First-principles data

clean Pd(111), surface Pd atom (bonded to 9 Pd, and to O of the adsorbate; level with the adsorbate-free surface's top heavy atom; one of 3 alike) beside the adsorbed product of the step H2O → OH* + H* (H2O dissociates at a bond to H), surface coverage 0.95 nm⁻²
functional: PBEsol ΔSCF on r2SCAN+rVV10 geometries
remark: the product may have lower forms
core-level Pd 3d5/2 binding energy (from the Fermi level, calibrated to one measured line): 334.95 eV
core-level Pd 3d5/2 binding-energy shift (relative to the substrate's own line): -0.14 eV